vanadium nickel silicide (VNiSi) [F$\bar{4}$3m], (110) slab, slab thickness = 7.7 Å | DFT (PBEsol) | CBM depth below vacuum: 4.9 eV
Sb$_{2}$Se$_{2}$Te [R3m], ultrathin sheet, 1-layer-thick film | HSE03 (remark: doubtful) | CBM depth below vacuum: 4.1 eV
(11$\bar{2}$0)-oriented ordered Cd$_{0.5}$Zn$_{0.5}$Se surface [P3m1], slab thickness = 6.2 Å | vdW-DF2 | CBM depth below vacuum: 4.6 eV
zirconium dioxide (ZrO$_{2}$) [Pca2$_{1}$], (010) slab, slab thickness = 5.1 Å | r2SCAN meta-GGA | CBM depth below vacuum: 3.7 eV; vs experimental value: ZrO2 (phase not stated): electron affinity = 2.07 eV
MoAsF [R3m], ultrathin sheet, 1-layer-thick film | LAK (remark: doubtful) | CBM depth below vacuum: 4.4 eV
arsenic selenide (As$_{2}$Se$_{3}$), ultrathin sheet | DFT (PBEsol) | CBM depth below vacuum: 3.8 eV
(10$\bar{1}$0)-oriented w-boron nitride surface, slab thickness = 8.8 Å | HSE06@PBE | CBM depth below vacuum: 2.0 eV; vs experimental value: BN (cubic, F-43m): electron affinity = -0.3 eV
indium molybdenum oxide (In$_{2}$MoO$_{6}$) [P4$_{2}$/mnm], (001) slab, slab thickness = 4.8 Å | r2SCAN meta-GGA | CBM depth below vacuum: 3.8 eV